- AuLaSTe (R-3m): rVV10 bulk modulus 46 GPa
- CdB2PbO6 (R-3), biaxial ε∥ = +1.2%, (10-10) plane: PET-OMat-S (machine-learned potential) energy relative to the unstrained cell 1.789 meV/atom, mean in-plane stress, positive in tension 1.969 GPa